Computed values

- CaBi [P63/mmc], -0.8% biaxial strain in the (0001) plane: HSE V/N 34.3 Å^3/atom
- Pt8Ag [I4/mmm], on the lattice of Pt8Cu: GGA-PBEsol minimum optical phonon frequency ω_min at the Γ point (imaginary modes negative) 107.5 1/cm
- AlGa2In2N5 [R-3m]: SCAN calculated E_gap 1.51 eV
- MnTa2W3 [R-3m]: GGA-PBEsol (remark: without LO-TO splitting) maximum zone-center phonon frequency (no LO-TO splitting) 334 1/cm
- Hf2PtS4Se2 [P3m1]: r2SCAN+D3(BJ) (remark: without LO-TO splitting) maximum zone-center phonon frequency (no LO-TO splitting) 331 1/cm
- AgAlSeTe [I2_12_12_1]: r²SCAN avg. distance from Se to its 4 NNs 2.565 Å
- AgLiMgTe2 [I-4m2]: LDA heat of formation -0.49 eV/atom
- CdCu2HfSe2Te2 [Fmm2], (001)-plane biaxial strain: +1%, cell clamped out of plane: GGA-PBEsol (remark: without LO-TO splitting) maximum zone-center phonon frequency (no LO-TO splitting) 224 1/cm
- Mg2SeTe3Zn2 [R3m], with the lattice vectors of Cd2Mg2SeTe3: HSE calculated minimum direct energy gap 1.970 eV
- TiAuZnGa [Pmmm]: HSE density of states within about 0.2 eV of the Fermi energy 0.423 states/eV per atom, average band velocity magnitude at E_F 5.536 10⁵ m/s, Hill-averaged shear modulus G_H 55.19 GPa, Young's modulus E in the Hill approximation 144.7 GPa, Hill-averaged Poisson ratio 0.311, longitudinal acoustic velocity (polycrystalline average) 4.484 km s⁻¹
- AgPdZr [I4mm]: mBEEF V/N 17.8 Å^3/atom
- Al2As2BiIn [P3m1]: PBEsol+D3(BJ) elastic stiffness c44 23.23 GPa, Hill-averaged Poisson ratio 0.305, longitudinal acoustic velocity (polycrystalline average) 4.169 km s⁻¹, isotropic aggregate V_S 2.209 km s⁻¹, Θ_D (elastic) 246.3 K
- Cd3HgTe6Zn2 [P3m1]: HSE calculated minimum direct energy gap 1.072 eV
- PbGe5 [Cm]: HSE density of states within about 0.4 eV of the Fermi energy 0.073 states/eV per atom
- As3BIn3Sb [R3m]: optB86b-vdW calculated E_gap 0.00 eV
- SrAl2Ge2O8 [P-3]: SCAN m_e* 0.44 mₑ